DFT results

Compound & Space group & Method & Resistivity at 300 K of a square wire 8 nm wide in r2SCAN [μΩ cm] \\
\hline
Zr$_{4}$SiC$_{2}$ & Cmcm, No. 63 & r²SCAN & 47.3 \\